We ran TASK on an O vacancy with added S near the interface of amorphous HfO2 on amorphous In3GaZn2O8 (0.5 Å into the amorphous In3GaZn2O8 from interface 1) (remark: one site in one model; the glass itself may hold the carrier; includes a wider rearrangement of the stack; the same calculation in HSE06 missed its lab check) and found that its (+4/0) charge transition level above the VBM of amorphous In3GaZn2O8 is 0.42 eV.